DFT results

Crystal; Theory; Remark; Result
V adatom on Ir(111); r²SCAN+rVV10; this method missed its lab check on barriers; lowest hopping diffusion barrier 0.511 eV
individual titanium atom adsorbed on the (110) surface of copper under an equibiaxial compressive strain of 1.5%; RPBE; not checked against measurements; "lowest hopping diffusion barrier 0.154 eV; surface migration energy by the hopping mechanism, second easiest direction 1.458 eV; adatom–surface atom exchange barrier, Eex 0.147 eV"
a single Fe adatom on Pd(111); RPBE; "the same calculation in r2SCAN+rVV10 missed its lab check on barriers; the slab's magnetism may be an artefact"; lowest hopping diffusion barrier 0.134 eV
a single Zn adatom on monolayer 1T-PtS2; r²SCAN+rVV10; this method missed its lab check on barriers; lowest hopping diffusion barrier 0.143 eV
a single Hf adatom on monolayer WS2; HSE06//r²SCAN+rVV10; "the same calculation in r2SCAN+rVV10 missed its lab check on barriers; the adatom is metastable, as it's lower once it enters or rearranges the surface; functionals disagree on its spin"; lowest hopping diffusion barrier 0.765 eV
individual gold atom adsorbed on the (0001) surface of ruthenium under an equibiaxial compressive strain of 1.5%; GGA-PBEsol; not checked against measurements; lowest hopping diffusion barrier 0.108 eV
C adatom on Ni(100); r²SCAN+rVV10; this method missed its lab check on barriers; lowest hopping diffusion barrier 1.174 eV
a single Fe adatom on Si(111), with one Cl on each top Si atom; r²SCAN+rVV10; "this method missed its lab check on barriers; the adatom is metastable, as it's lower once it enters or rearranges the surface; it may sink or react before it hops"; lowest hopping diffusion barrier 0.799 eV
single Cu adatom on monolayer h-BN under 3% of biaxial tension; r²SCAN+rVV10; this method missed its lab check on barriers; lowest hopping diffusion barrier 0.151 eV
W adatom on Ti(0001); GGA-PBEsol; "the same calculation in r2SCAN+rVV10 missed its lab check on barriers; the program warned about an electronic state; functionals disagree on its spin"; "lowest hopping diffusion barrier 0.180 eV; adatom–surface atom exchange barrier, Eex 0.602 eV"
Bi adatom on Al(111); r²SCAN+rVV10; this method missed its lab check on barriers; lowest hopping diffusion barrier 0.175 eV
a single Co adatom on two layers of pseudomorphic W on Ta(110); r²SCAN+rVV10; "not checked against measurements; the added element's arrangement is assumed"; lowest hopping diffusion barrier 0.594 eV
Re adatom on Mo(110); RPBE; the same calculation in r2SCAN+rVV10 missed its lab check on barriers; lowest hopping diffusion barrier 0.752 eV
lone Co adatom on two epitaxial Cu monolayers strained to the in-plane lattice of the underlying Rh(111); r²SCAN+rVV10; "not checked against measurements; the program warned about an electronic state; the slab's magnetism may be an artefact; the added element's arrangement is assumed"; "lowest hopping diffusion barrier 0.016 eV; adatom–surface atom exchange barrier, Eex 0.621 eV"
individual platinum atom adsorbed on the (111) surface of silver under an equibiaxial compressive strain of 1.5%; r²SCAN+rVV10; not checked against measurements; lowest hopping diffusion barrier 0.044 eV
V adatom on Au(100); GGA-PBEsol; the same calculation in r2SCAN+rVV10 missed its lab check on barriers; "lowest hopping diffusion barrier 1.021 eV; adatom–surface atom exchange barrier, Eex 0.219 eV"
Nb adatom on Mg(0001); r²SCAN+rVV10; this method missed its lab check on barriers; lowest hopping diffusion barrier 0.044 eV
a single Ag adatom on bare NiAl(110); r²SCAN+rVV10; this method missed its lab check on barriers; "lowest hopping diffusion barrier 0.320 eV; surface migration energy by the hopping mechanism, second easiest direction 0.326 eV"
Pb adatom on Hf(0001); r²SCAN+rVV10; "this method missed its lab check on barriers; the slab's magnetism may be an artefact"; lowest hopping diffusion barrier 0.162 eV
Mn on 1L 1T-SnS2 (one adsorbed atom); HSE06//r²SCAN+rVV10; "the same calculation in r2SCAN+rVV10 missed its lab check on barriers; the program warned about an electronic state; may depend on the cell and k-mesh"; lowest hopping diffusion barrier 1.184 eV